alpha-cristobalite SiO$_{2}$ (101) surface carrying 4.9 × 10¹⁴ single silanols/cm², gain peak (mostly the antisymmetric C-H stretch of CH2 bonded to C and Ru) in the infrared difference spectrum (after less before, reacting groups only, field normal to the surface, 20 cm-1 line width) of the step O-H* + Ru(EtCp)(dmpd) → O-Ru(dmpd)* + EtCpH (dmpd = 2,4-dimethylpentadienyl), computational cell 1.6 nm² in area | r²SCAN+rVV10 (remark: such values missed their lab check in r2SCAN+rVV10; the product may have lower forms) | harmonic vibrational wavenumber ν̃ 3150 1/cm